[r²SCAN+rVV10] Cmmm Nb5B6 (010) on a Fm-3m magnesium silicide (111) substrate (remark: this method failed a lab check: work of separation): work of interfacial separation = 2.40 J/m2